We ran r²SCAN on MnCo5Pt2 (I4/mmm, #139) (remark: doubtful) and found that its excess enthalpy over a mechanical mixture of Pm-3m Co3Pt and Pm-3m Mn3Pt is -39.16 meV/atom.
We ran PBEsol on Mn5CoPt2 (I4/mmm, #139) (remark: doubtful) and found that its excess enthalpy over a mechanical mixture of Pm-3m Co3Pt and Pm-3m Mn3Pt is -54.76 meV/atom, its VRH Poisson's ratio is 0.201, its longitudinal sound speed in the polycrystalline material is 5.856 km/s, its isotropic aggregate VS is 3.582 km/s and its Debye characteristic temperature from elastic data is 515.6 K.